First-principles data

Formula & Space group & Theory & Density [g/cm³] & Energy above competing phases [meV/atom] & Cohesive energy [eV/atom] \\
\hline
Na2Co2PtTe6 & P-31m, No. 162 & DFT-r2SCAN & 6.38 & 60 & 3.25 \\